Computed values

According to DFT-r2SCAN, TbS [Fm-3m] (remark: 4f moments left out) has a net magnetization of 0.00 Bohr magnetons per atom.